DFT results

1. orthorhombic Sr3Al2Ge2 (space group Immm, No. 71), hole-type charge carriers: r²SCAN + spin-orbit coupling (remark: The undoped crystal's own electrons and holes change the coefficient by 10 μV/K or more up to 10²¹ per cm³ at 300 K, up to 10²¹ at 600 K and up to 10²¹ at 900 K, and the second set's often at heavier doping and lower temperature too. Those values, of which some even have their sign reversed, hang on the overlap, and on giving electrons and holes the same relaxation time. r2SCAN can close a real gap. HSE06 gives these bands no gap) thermopower at 600 K for a doping level of 1e+18 cm⁻³ -5 uV/K, thermopower at 600 K for a doping level of 1e+19 cm⁻³ -5 uV/K, thermopower at 600 K for a doping level of 1e+20 cm⁻³ -5 uV/K, thermopower at 600 K for a doping level of 1e+21 cm⁻³ -10 uV/K
2. MnPSe3 (space group C2/m), at 300 K: r²SCAN+rVV10 median v_g (heat carriers, highest-κ direction) 2.0 km s⁻¹, median τ_ph (heat carriers, highest-κ direction) 16 ps
3. trigonal Li2NbF6 (space group P-31m, No. 162): DFT-r2SCAN E_form -3.26 eV/atom
4. alpha-GaGeTe: r²SCAN+rVV10 minimum Ga–Ge interatomic distance 2.43 angstrom, minimum Ga–Te interatomic distance 2.66 angstrom
5. LiMg2ReN4 (space group Pmn21): DFT-r2SCAN highest phonon frequency ω_max 981 1/cm, average phonon frequency 427 1/cm, Debye temp. (from avg. phonon frequency) 818 K, maximum phonon gap 183 1/cm, E_ZPE 79.3 meV per atom, specific heat at constant volume at 298 K 0.471 J g⁻¹ K⁻¹
6. monoclinic CaSc2Se4 (space group P2/m, No. 10), hole-type charge carriers: HSE06 + spin-orbit coupling maximum S²σ/τ at 300 K 4.0 ×10¹⁰ W/(m K² s), maximum S²σ/τ at 600 K 13 ×10¹⁰ W/(m K² s), maximum S²σ/τ at 900 K 24 ×10¹⁰ W/(m K² s)
7. triclinic Pb4Zr3TiO12 (space group P1, No. 1), electrons as charge carriers: r²SCAN + spin-orbit coupling thermopower at 300 K for a doping level of 1e+18 cm⁻³ -575 uV/K, thermopower at 300 K for a doping level of 1e+19 cm⁻³ -381 uV/K, thermopower at 300 K for a doping level of 1e+20 cm⁻³ -211 uV/K, thermopower at 300 K for a doping level of 1e+21 cm⁻³ -79 uV/K
8. orthorhombic BaThBr6 (space group Pmma, No. 51): r²SCAN+rVV10 average frequency weighted by the Ba partial VDOS 86 1/cm, average frequency weighted by the Th partial VDOS 88 1/cm, average frequency weighted by the Br partial VDOS 108 1/cm
9. hexagonal SrZn5 (space group P6/mmm, No. 191): DFT-r2SCAN mean Sr on-site force constant 84 N/m, mean Zn on-site force constant 64 N/m
10. orthorhombic Sr2InGaO5 (space group Cmc21, No. 36): DFT-r2SCAN (remark: signs depend on the cell's orientation) piezoelectric stress coefficient e15 0.28 C/m², piezoelectric stress coefficient e24 -0.23 C/m², piezoelectric stress coefficient e31 0.20 C/m², piezoelectric stress coefficient e32 -0.27 C/m², piezoelectric stress coefficient e33 0.81 C/m²
11. LaOS (space group Cmce): DFT-r2SCAN ε_inf 5.33, ionic contribution to the dielectric constant 9.95, index of refraction 2.31, n_max − n_min 0.235, below-gap reflectance 0.157, electronic polarizability α_e 8.28 Å³ per formula unit
12. hexagonal Sc3AlN2 (space group P63/mmc, No. 194): DFT-r2SCAN (remark: without LO-TO splitting) highest-frequency Γ mode without LO–TO splitting 566 1/cm
13. spinel CdCr2O4: r²SCAN+U E_form -2.12 eV/atom
14. half-Heusler TiNiSn (space group F-43m): HSE06 + spin-orbit coupling intrinsic conductivity normalised by the relaxation time τ at 300 K 6e-05 ×10¹⁸ per Ω m s, intrinsic conductivity normalised by the relaxation time τ at 600 K 0.053 ×10¹⁸ per Ω m s, intrinsic conductivity normalised by the relaxation time τ at 900 K 0.64 ×10¹⁸ per Ω m s
15. orthorhombic Rb2CuTaSe4 (space group Fddd, No. 70): r²SCAN+rVV10 highest phonon frequency ω_max 296 1/cm, maximum ω_LO(Γ) 296 1/cm, average phonon frequency 123 1/cm, Debye temp. (from avg. phonon frequency) 237 K, maximum phonon gap 79 1/cm, E_ZPE 22.9 meV per atom
16. trigonal SrCoRuO6 (space group P312, No. 149): r²SCAN+U F_vib including zero-point energy at 50 K 70 meV per atom, F_vib including zero-point energy at 100 K 69 meV per atom, F_vib including zero-point energy at 200 K 60 meV per atom, F_vib including zero-point energy at 298 K 44 meV per atom, F_vib including zero-point energy at 600 K -40 meV per atom, F_vib including zero-point energy at 1000 K -206 meV per atom
17. triclinic Na2Co(SeO4)2·2H2O (space group P-1, No. 2), at a temperature of 300 K: r²SCAN+U frequency ω at which the normalized cumulative κ_L reaches 50% 56 1/cm, frequency ω at which the normalized cumulative κ_L reaches 90% 152 1/cm
18. orthorhombic Ca2Fe2O5 (space group Pnma, No. 62), at a temperature of 300 K: r²SCAN+U median mean free path of heat-carrying phonons 25 nm, median group velocity of heat-carrying phonons 3.5 km s⁻¹, median heat-carrier lifetime 7.4 ps
19. rhombohedral SrGa2Sb2O7 (space group R32, No. 155), electrons as charge carriers: r²SCAN + spin-orbit coupling thermopower at 900 K for a doping level of 1e+18 cm⁻³ -705 uV/K, thermopower at 900 K for a doping level of 1e+19 cm⁻³ -506 uV/K, thermopower at 900 K for a doping level of 1e+20 cm⁻³ -308 uV/K, thermopower at 900 K for a doping level of 1e+21 cm⁻³ -112 uV/K
20. ScPtBi (space group F-43m): HSE06 + spin-orbit coupling intrinsic conductivity normalised by the relaxation time τ at 300 K 0.72 ×10¹⁸ per Ω m s, intrinsic conductivity normalised by the relaxation time τ at 600 K 2.1 ×10¹⁸ per Ω m s, intrinsic conductivity normalised by the relaxation time τ at 900 K 3.9 ×10¹⁸ per Ω m s
21. orthorhombic CaSn (space group Cmcm, No. 63): DFT-r2SCAN energy of the highest-frequency phonon mode 23 meV
22. orthorhombic Ag2SnGeS4 (space group Pmn21, No. 31), electrons as charge carriers: r²SCAN + spin-orbit coupling thermopower at 900 K for a doping level of 1e+18 cm⁻³ -760 uV/K, thermopower at 900 K for a doping level of 1e+19 cm⁻³ -562 uV/K, thermopower at 900 K for a doping level of 1e+20 cm⁻³ -364 uV/K, thermopower at 900 K for a doping level of 1e+21 cm⁻³ -171 uV/K
23. Rb2Se2 (space group P-62m): r²SCAN+rVV10 and r²SCAN k²_max (thickness-shear mode) 0.3 %, highest e_31,f under substrate clamping 0.05 C/m², highest piezoelectric harvester figure of merit 0.05 GPa
24. CsLiN2H4S2O6 (space group P-1), holes: HSE06 + spin-orbit coupling (remark: The holes are so heavy that they may hop rather than move in bands, which the calculation assumes) thermopower at 900 K for a doping level of 1e+18 cm⁻³ 805 uV/K, thermopower at 900 K for a doping level of 1e+19 cm⁻³ 606 uV/K, thermopower at 900 K for a doping level of 1e+20 cm⁻³ 408 uV/K, thermopower at 900 K for a doping level of 1e+21 cm⁻³ 209 uV/K
25. ScGa3N4 (space group Cm): DFT-r2SCAN maximum polar-mode LO frequency ω_LO 739 1/cm
26. rhombohedral GeSbTe3 (space group R-3, No. 148), at a temperature of 300 K: r²SCAN+rVV10 lattice thermal conductivity κ_L in the a direction 2.2 W/(m·K), lattice thermal conductivity along the b axis 2.2 W/(m·K), lattice thermal conductivity along the c axis 0.73 W/(m·K)
27. tetragonal Ag2MgSiSe4 (space group I-42m, No. 121): DFT-r2SCAN (remark: signs depend on the cell's orientation) d14 (SHG) -9.82 pm/V
28. CsNaS (space group P4/nmm): r²SCAN+rVV10 (remark: without LO-TO splitting) highest-frequency Γ mode without LO–TO splitting 223 1/cm
29. orthorhombic SrZn2 (space group Imma, No. 74): DFT-r2SCAN single-axis rms displacement u_rms (Sr, 298 K) 0.119 angstrom, single-axis rms displacement u_rms (Zn, 298 K) 0.126 angstrom
30. tetragonal Mg2Cd3TeS4 (space group I-4m2, No. 119): HSE06 + spin-orbit coupling intrinsic a-axis thermopower at 900 K -260 uV/K, intrinsic Seebeck coefficient along the c axis at 900 K -1006 uV/K
31. tetragonal Hf2GaSb3 (space group P-4m2, No. 115): PBEsol + spin-orbit coupling rms Fermi velocity 0.55 ×10⁶ m/s, ħω_ln 14 meV, ħω̄_2 15 meV, Eliashberg function moment 2∫ω α²F(ω) dω 95 meV², λ-weighted median phonon energy 14 meV, energy of the highest-frequency phonon mode 27 meV
32. monoclinic Na5Hf2F13 (space group C2/m, No. 12), hole-type charge carriers: HSE06 + spin-orbit coupling (remark: The holes are so heavy that they may hop rather than move in bands, which the calculation assumes) thermopower at 300 K for a doping level of 1e+18 cm⁻³ 785 uV/K, thermopower at 300 K for a doping level of 1e+19 cm⁻³ 586 uV/K, thermopower at 300 K for a doping level of 1e+20 cm⁻³ 388 uV/K, thermopower at 300 K for a doping level of 1e+21 cm⁻³ 186 uV/K